{"formula": "PdZr₂Hf", "sg": "P4/mmm, No. 123", "xc": "PET-OMat-S (machine-learned potential)", "formation energy [eV per atom]": -0.36}